We ran PBEsol on PdNi2AuIn6 (space group Pm) and found that its E_form is -0.2 eV per atom.
We ran PBEsol on an In atom occupying a Sn lattice site in Ni-Cu-Sn compound NiCuSn4 (space group #123) (1 in 16) and found that its substitution energy is -0.1 eV.
We ran r2SCAN on an Y atom occupying a Sr lattice site in Sr2ScBiO6 (strontium scandium bismuth oxide) (space group #14) (1 in 8) and found that its unit-cell parameter a is 5.763 Å, its unit cell dimension b is 5.865 Å, its unit-cell parameter c is 10.02 Å, its average of the 8 shortest interatomic distances from the doping site is 2.511 Å and its relative change in mean atomic volume is 0.241 %.
When Cu2AlGaTe4 (space group C2) is calculated with r2SCAN, the atomic volume is 27 A^3/atom.
When Cl substituting for O in K4IrO4 (space group C2/m) (1 in 16) is calculated with vdW-DF, the net spin magnetic moment per cell is 11 μB and the largest on-site spin moment is 1.561 μB.
When Co substituting for Cu in Cu (space group Fm-3m) (3.7% Co) is calculated with TM, the DOS within ~0.4 eV of E_F is 0.351 states/eV per atom, the degree of spin polarisation around E_F is -12.72 %, the net spin magnetic moment per cell is 1.812 μB and the largest on-site spin moment is 1.650 μB.
We ran LDA on the (10-11) surface plane of Ti-Cr compound Ti7Cr6 (space group #166) (8.2 Å film) (remark: doubtful: it includes the strain energy of another functional's geometry) and found that its specific surface energy is 2.8 J/m^2.
We ran PET-OMat-S (machine-learned potential) on MgRh3In2 (space group P-3m1) and found that its lowest ω_opt(Γ) (< 0 if imaginary) is 113.1 cm^-1.
When a Hf atom occupying a Ti lattice site in Ge1 O6 Ti2 (space group #136) (1 in 8) is calculated with HSE06, the computed widest DOS gap near the Fermi level E_F is 3.111 eV and the computed energy gap between occupied and unoccupied states is 3.111 eV.
When a neutral Al vacancy in Zr-Au-Al compound Zr2AuAl3 (space group #166) (48-atom cell) is calculated with PBEsol, the DOS within ~0.4 eV of E_F is 0.772 states/eV per atom.
We ran PBEsol on the (11-20) surface plane of C2 S2 Ti3 Zr1 (space group #156) (6.5 Å film) and found that its E_vac − E_F is 3.7 eV.
When a neutral Ag vacancy in Au-Ag compound Au5Ag4 (space group #139) (27-atom cell) is calculated with TM, the DOS within ~0.4 eV of E_F is 0.260 states/eV per atom.
We ran PBEsol on a Co atom occupying a Ni lattice site in Rh-Ni compound Rh7Ni2 (space group #162) (1 in 6) and found that its substitution energy is 0.0 eV.
We ran HISS on the (110) surface plane of Fe-Rh-Al compound FeRh2Al3 (space group #123) (6.2 Å film) and found that its DOS within ~0.2 eV of E_F is 0.226 states/eV per atom, its degree of spin polarisation around E_F is -37.04 % and its largest on-site spin moment is 2.722 μB.
We ran r2SCAN on a Fe atom occupying a Cu lattice site in Zr-Ni-Cu-Al compound ZrNiCuAl (space group #216) (1 in 8) (remark: doubtful) and found that its net spin magnetic moment per cell is 2.465 μB and its largest on-site spin moment is 2.047 μB.
When a La atom occupying a W lattice site in WC-type tungsten mononitride (1 in 18) is calculated with PET-MAD-S 1.6 (machine-learned potential), the substitution energy is -0.6 eV.
We ran r2SCAN+D3(BJ) on As3 Se4 (space group #12) (remark: doubtful: a reported test of magnetic order or of stability may not show what is said of it) and found that its unit-cell parameter a is 7.220 Å, its unit cell dimension b is 3.675 Å and its unit-cell parameter c is 12.69 Å.
When the Co-Ru-Ag-Cu compound CoRu3Ag6Cu6 (space group #6) is calculated with PBEsol, the E_form is 0.3 eV per atom.
We ran HSE06 on a neutral O vacancy (site 2 of 3) in Cs3ReO5 (cesium rhenium oxide) (space group #63) (36-atom cell) and found that its computed widest DOS gap near the Fermi level E_F is 2.255 eV and its computed energy gap between occupied and unoccupied states is 1.953 eV.
We ran r2SCAN on a film with its surfaces parallel to the (11-20) planes of Ti-Ag-In compound TiAgIn (about 9 Å thick, with Au for the outermost Ag) and found that its DOS within ~0.2 eV of E_F is 0.911 states/eV per atom.
When As3 Ca4 H4 P1 Zn4 (space group #8) is calculated with r2SCAN, the hole effective mass (harmonic mean over directions) is 0.399 m_0 and the enthalpy of mixing ΔH_mix from the P63mc end members CaZnPH and CaZnAsH is 1.797 meV/atom.
We ran N12 on a neutral Ca vacancy in Ca-Y-Pd compound CaY2Pd (space group #123) (32-atom cell) and found that its DOS within ~0.4 eV of E_F is 1.129 states/eV per atom.
When an Ag atom occupying a Ru lattice site in La-Y-Ru-Pd compound LaYRuPd (space group #216) (1 in 8) is calculated with HISS, the DOS within ~0.4 eV of E_F is 0.413 states/eV per atom.
When the (001) surface of TiSiO4 (space group P-421m) (11.4 Å film) is calculated with r2SCAN, the conduction band minimum below the vacuum level is 3.2 eV.